Simulation summary

* trigonal ZrPI (space group P3m1, trigonal), 2D slab, 4 ML: AM05 (remark: doubtful) work function φ 6.23 eV
* NiSi, (100) film, about 10 Å thick, with Al for the outermost Si: DFT (PBE) work function φ 4.11 eV
* rhombohedral CuHFCl (space group R3m, rhombohedral), 2D slab, 2 ML: PBE+D3 (remark: doubtful) work function φ 8.58 eV
* hexagonal SnMn3 (space group P6_3/mmc, hexagonal), (0001)-oriented surface, 6.5 Å thick film: DFT (PBE) work function φ 4.37 eV